Compound	Space group	Method	Result
La3AgAu2	P4/mmm	r2SCAN meta-GGA	permittivity at 633 nm (ε1) -3.4; permittivity at 633 nm (ε2) 17
RuRhCuGe	F-43m	r2SCAN meta-GGA	electrons per atom (filled shells, Ge 4s) 1.3; band centre from the Fermi level (filled shells, Ge 4s) -9.75 eV; electrons per atom (filled shells, Ge 4p) 2.8; band centre from the Fermi level (filled shells, Ge 4p) -4.51 eV
Mg$_2$GeS$_4$	I-42m	r2SCAN meta-GGA	mean Bader charge (Mg) 1.68 e; mean Bader charge (Ge) 1.46 e; mean Bader charge (S) -1.21 e
Ba$_2$Ca$_2$Bi$_2$S	I4/mmm	r²SCAN+rVV10	hole mass (in the ab plane) 0.35 m_e; hole mass (along c) 0.60 m_e
Ba2CoPdO6	C2/m	r²SCAN+U	magnetic moment 0.20 μB/atom
Co2Rh4Ir3	C2/m	r2SCAN meta-GGA	states at the Fermi level 0.98 per eV per atom
SrCa$_6$Mg$_5$	Cmmm	r2SCAN meta-GGA	mean Bader charge (Sr) 0.86 e; mean Bader charge (Ca) 1.16 e; mean Bader charge (Mg) -1.56 e
IrSn$_3$Ge	C2/m	r2SCAN meta-GGA	plasma frequency 3.31 eV; rms Fermi velocity 5.97 ×10⁵ m/s; resistivity times mean free path 28.3 ×10⁻¹⁶ Ω m²; lowest plasma frequency 2.78 eV; highest plasma frequency 3.68 eV; resistivity times mean free path along best axis 23.2 ×10⁻¹⁶ Ω m²
SrLaMnRuO$_6$	Pc	r²SCAN+U	quadrupole coupling size (La) 49.8 MHz; highest NQR line (La) 10.4 MHz; field gradient Vzz (Mn) -0.46 ×10²¹ V/m²; field gradient's asymmetry (Mn) 0.68; quadrupole coupling size (Mn) 3.63 MHz; highest NQR line (Mn) 1.01 MHz
apatite-type Ba$_5$(PO$_4$)$_3$Br	-	r2SCAN meta-GGA	field gradient Vzz (P) 0.78 ×10²¹ V/m²; field gradient's asymmetry (P) 0.28; field gradient Vzz (Br) 4.54 ×10²¹ V/m²; field gradient's asymmetry (Br) 0.00; quadrupole coupling size (Br) 33.9 MHz; highest NQR line (Br) 16.9 MHz
Ag$_2$P$_2$O$_7$	C2/m	r2SCAN meta-GGA	mean Bader basin volume (Ag) 16.4 Å³; mean Bader basin volume (P) 2.8 Å³; mean Bader basin volume (O) 14.4 Å³
Ag$_2$AuF$_3$	C2/m	r2SCAN meta-GGA	states at Fermi level with spin-orbit coupling 0.29 per eV per atom
TlMgInBr$_6$	P312	r²SCAN+rVV10	electron effective mass 1.10 m_e
Sr$_2$CoOsO$_6$	P-1	r²SCAN+U	magnetic moment 0.00 μB/atom
Mg$_3$Mn$_4$S$_8$	C2/m	r2SCAN meta-GGA	nearest neighbours (Mn–S) 2.40 Å; nearest neighbours (Mg–S) 2.57 Å
Sc$_3$InAl	Cmcm	r2SCAN meta-GGA	volume 21.7 Å³/atom